HSE06 run on Ge₂Hf₂Ti in P4/mbm, tetragonal finished: formation energy = -0.76 eV/atom
r2SCAN run on CsGd₂RbSe₄ in P2/m, monoclinic finished: volume = 32.5 Å³/atom
PBEsol run on AuPd₂Zn in Fm3̄m, cubic finished: formation energy = -0.33 eV/atom
SCAN+rVV10 run on MoSiZr in Pnma, orthorhombic (remark: doubtful: it includes the strain energy of another functional's geometry) finished: formation energy = -0.75 eV/atom
optPBE-vdW run on NaS₃Tl in Cm, monoclinic, V_Na (q = 0) center, 30-atom supercell, elemental reference states (remark: doubtful: it includes the strain energy of another functional's geometry) finished: formation energy = 2.43 eV
MS0 run on strontium orthogermanate in P2₁/c, monoclinic (remark: doubtful: it includes the strain energy of another functional's geometry) finished: formation energy = -2.72 eV/atom
PBEsol+DMFT run on LT-GePtTi finished: largest lasting moment of a d shell in the paramagnet = 0.041 μB, largest instantaneous moment of a d shell = 1.558 μB
HSE06 run on Ag₂AsBa₂Sb in P6̄m2, hexagonal finished: calculated band gap = 0.40 eV
PBEsol run on Al₅CuIrNi₃ in P4mm, tetragonal, Al_Ni (q = 0) center (next to 8 Al), 40-atom supercell, elemental reference states finished: formation energy = 1.72 eV
HSE06 run on K2Na2HgAs2 in R-3m, (11-20) surface, 5.3 Å film finished: surface energy = 0.22 J/m2
PBEsol run on AlCuPt, (110)-cut slab, ~8 Å thick, outermost Cu replaced by Ni finished: work function = 4.78 eV
rVV10 run on S₄SnZr in Cm, monoclinic finished: density of states within about 0.4 eV of the Fermi level = 0.181 states/eV per atom, shear modulus (Hill average) = 17.96 GPa, Young's modulus (Hill average) = 46.19 GPa, Poisson's ratio (Hill average) = 0.286